{"compound": "CuGaSe2", "space_group": "P3m1", "method": "r²SCAN", "plasma frequency ω_p [eV]": 1.09, "root-mean-square Fermi velocity [×10⁵ m/s]": 2.64, "product of electrical resistivity ρ and carrier mean free path λ [×10⁻¹⁶ Ω m²]": 127, "ħω_p,min [eV]": 0.87, "largest principal plasma frequency [eV]": 1.18, "resistivity × MFP along the best axis [×10⁻¹⁶ Ω m²]": 107}